First-principles data

crystal & symmetry & system & method & remark & E_bind (> 0 attractive, < 0 repulsive) [eV] \\
\hline
Mo & #229 & substitutional Cu-P pair (both on Mo sites), supercell of 108 sites, pair distance 2.64 Å, ideal sites 2.73 Å apart, 3 shared host neighbours & PBEsol on rescaled r²SCAN geometries & the same calculation in r2SCAN missed its lab check on indium's pairs in Cu and Ag; may not be converged with the k-mesh & -0.059 \\
Cu & #225 & substitutional Zr-S pair (both on Cu sites), supercell of 108 sites, pair distance 3.15 Å, ideal sites 3.57 Å apart, 4 shared host neighbours & r2SCAN & this method missed its lab check on indium's pairs in Cu and Ag & -0.092 \\